Computed values

compound, symmetry, case, theory, mean atomic volume [Å³ per atom]
CdSc2Zr, P4/mmm, "(001) biaxial strain, ε = +2.25%", N12, 22.6